Calculated properties

## 4H-carborundum, Ga–vacancy complex (Ga_Si–V_Si), at the h site of Si and the k site of Si, spin moment 3 μB in charge state -2 and 2 μB in charge state -3
HSE06 results
remark: the spin is unsure; the pair isn't bound at some charges; the carrier changes its orbital on the way; such barriers missed their lab check, and real ones can be far lower
electron capture barrier from Marcus theory (initial charge state -2): 0.02 eV

## wurtzite GaN [P63mc], Li on Ga's site next to S on N's site, net spin 1 μB at charge 0 and 0 μB at charge -1
r2SCAN results
remark: from an extrapolated curve; such barriers missed their lab check, and real ones can be far lower
electron capture barrier from Marcus theory (initial charge state 0): 1.72 eV
classical barrier for hole capture at charge state -1 (configuration-coordinate diagram): 0.00 eV
Marcus barrier for hole capture in charge state -1: 0.00 eV

## diamond cubic Si [Fd-3m], Sb on Si's site next to Te on Si's site, net spin 1 μB at charge +2 and 0 μB at charge +1
HSE06 results
remark: it has rearranged away from the named sites; the pair isn't bound at some charges; other motions may carry the capture; one vibration describes it poorly; such barriers missed their lab check, and real ones can be far lower
electron capture barrier from Marcus theory (initial charge state +2): 0.13 eV

## zinc-blende gallium monophosphide, Co on the Ga site (Co_Ga), overall spin moment 2 μB when the defect charge is 0, 3 μB when it is -1
r2SCAN results
remark: depends on the cell's size; such barriers missed their lab check, and real ones can be far lower
Marcus barrier for hole capture in charge state -1: 0.06 eV

## quartz (silicon(IV) oxide) [P3221, trigonal], Sn–vacancy complex (Sn_Si–V_Si), total magnetization (μB): 1 for q = -1, 0 for q = -2, metastable minimum for q = -2
HSE06 results
remark: the same atoms are lower as another defect; it has rearranged away from the named sites; other motions may carry the capture; one vibration describes it poorly; such barriers missed their lab check, and real ones can be far lower
Marcus barrier for hole capture in charge state -2: 0.57 eV

## α-aluminum(III) oxide, Ge–vacancy complex (Ge_Al–V_O), overall spin moment 0 μB when the defect charge is -1, 1 μB when it is -2
DD-r2SCAN results
remark: a lower electronic state was found; one vibration describes it poorly; such barriers missed their lab check, and real ones can be far lower
electron capture barrier from Marcus theory (initial charge state -1): 0.09 eV

## diamond (carbon), Mg–vacancy complex (Mg_C–V_C), overall spin moment 1 μB when the defect charge is +1, 0 μB when it is 0
HSE06 results
remark: the spin is unsure; may be a broken-symmetry spin state; such barriers missed their lab check, and real ones can be far lower
Marcus barrier for hole capture in charge state 0: 0.11 eV

## InGaZnO4 (indium gallium zinc oxide) [P2/m, monoclinic], Li–Si complex (Li_Zn–Si_Ga), ordered-cation model, N↑ − N↓ equivalent to 1 μB at q = +1 and 0 μB at q = 0
HSE06 results
remark: from an extrapolated curve; such barriers missed their lab check, and real ones can be far lower
electron capture barrier from Marcus theory (initial charge state +1): 0.29 eV
classical barrier for hole capture at charge state 0 (configuration-coordinate diagram): 0.18 eV
Marcus barrier for hole capture in charge state 0: 0.16 eV

## HfZrO4 (hafnium zirconate) [Pc, monoclinic], N interstitial (N_i), total magnetization (μB): 1 for q = +4, 0 for q = +3, metastable minimum for q = +3
DD-r2SCAN results
remark: one charge is never the lowest (negative U); an unsure charge correction; from an extrapolated curve; such barriers missed their lab check, and real ones can be far lower
electron capture barrier from Marcus theory (initial charge state +4): 1.65 eV

## beta-Ga2O3 [C2/m], Ca on Ga's site, on the Ga site with 6 O neighbours at a mean 2.00 Å, net spin 1 μB at charge 0 and 0 μB at charge -1
HISS results
remark: the host also self-traps holes; such barriers missed their lab check, and real ones can be far lower
Marcus barrier for hole capture in charge state -1: 0.00 eV

## bixbyite diindium trioxide, Te on the O site (Te_O), overall spin moment 0 μB when the defect charge is +4, 1 μB when it is +3
HSE06 results
remark: it has rearranged away from the named sites; one charge is never the lowest (negative U); the host also self-traps holes; from an extrapolated curve; such barriers missed their lab check, and real ones can be far lower
Marcus barrier for hole capture in charge state +3: 0.15 eV